DFT (r2SCAN) run on SrLaMg4Pt2 (Amm2) finished: real part of the dielectric constant at a wavelength of 633 nm = -6.5, imaginary part of the dielectric function at 633 nm = 17